Calculated properties

Calculations on a neutral Sc vacancy in Sc3Zr3FeBi2 (space group P-62m) (27-atom cell) with PBEsol yield a density of states within about 0.4 eV of the Fermi level of 1.101 states/eV per atom.
With HSE06, we obtain for La2Sc2Bi2P (space group I4/mmm) a density of states within about 0.2 eV of the Fermi level of 0.647 states/eV per atom.
Calculations on trigonal TaTi$_5$C$_4$Si$_2$ (space group P$\bar{3}$m1) with PBEsol yield a density of states within about 0.4 eV of the Fermi level of 0.312 states/eV per atom.
Calculations on hexagonal CaAlAsO (space group P6$_3$mc) with HSE06 yield a lattice constant a of 3.897 Å, a lattice constant b of 6.750 Å, a lattice constant c of 11.33 Å, a density of 3.519 g/cm³, a mean distance to the nearest neighbour of 2.076 Å and a mean distance from Al to its nearest neighbour of 1.749 Å.
Calculations on orthorhombic Zr$_6$RuPt$_2$Si$_6$ (space group Immm) with r2SCAN yield a volume of 16.9 Å³/atom.
With r2SCAN+SOC, we obtain for the (100) surface of CdHg2S3 (space group Imm2) (6.2 Å film) (remark: doubtful: it includes the strain energy of another functional's geometry) a surface energy of 0.35 J/m2.
Calculations on the (100) surface of La4Pd2Ag5 (space group P2/m) (14.8 Å film) with HSE06 (remark: doubtful: it includes the strain energy of another functional's geometry) yield a surface energy of 0.85 J/m2.
Calculations on a substitutional platinum impurity at the titanium site in B2 TiCo (space group Pm$\bar{3}$m) (site fraction 1/16) with LDA yield a density of states within about 0.4 eV of the Fermi level of 1.194 states/eV per atom, a spin polarisation near the Fermi level of 3.77 %, a net spin moment of the cell of 3.15 μB and a largest spin moment on one atom of 0.351 μB.
Calculations on orthorhombic CaScNi$_2$Al$_4$ (space group Amm2) with PBEsol yield a formation energy of -0.55 eV/atom.
With r2SCAN, we obtain for a (100) slab of orthorhombic HfB (hafnium monoboride) (space group Cmcm) (10.5 Å thick) a mean distance to the nearest neighbour of 2.154 Å, a distance between the film's outermost nuclei of 8.693 Å and a shortest distance between two atoms of 1.803 Å.
With r2SCAN, we obtain for Bi substituting for Ge in MgLa2GeO6 (space group R-3) (1 in 7) a net spin moment of the cell of 1 μB and a largest spin moment on one atom of 0.186 μB.
Calculations on a substitutional phosphorus impurity at the sulfur site (next to 5 Pb and 1 Sr) in orthorhombic SrPb$_3$S$_4$ (space group Cmmm) (site fraction 1/16) with HSE06 yield a theoretical widest gap near the Fermi level of 1.093 eV and a theoretical gap between filled and empty levels of 0.000 eV.